formula & symmetry & case & theory & surface energy [J/m²] \\
\hline
PtNiCu$_3$ intermetallic & Imm2, #44 & (0 1 0) surface, film thickness 3.5 Å & PBEsol & 2.04 \\
scandium tin oxide ScSnO$_2$ & R$\bar{3}$m, #166 & (11$\bar{2}$0) surface, film thickness 9.6 Å & r2SCAN & 1.13 \\
(10$\bar{1}$0)-oriented Zn$_2$CdS$_2$Se surface & P6$_3$mc, #186 & film thickness 10.3 Å & Stillinger-Weber (force field) & 0.85 \\
(3 1 1)-oriented magnesium silicide surface & Fm$\bar{3}$m, #225 & film thickness 22.9 Å & PET-OMat-S (machine-learned potential) & 1.11 \\